{"compound": "gas-phase dissociative electron attachment e⁻ + ZrCl3(OtBu) → ZrCl3⁻ + OtBu", "method": "PBE0-D3(BJ)//ωB97X-D3(BJ)", "remark": "not checked against measurements; a ground state's spin is unsure", "Eth (thermochemical, 0 K) [eV]": 3.73}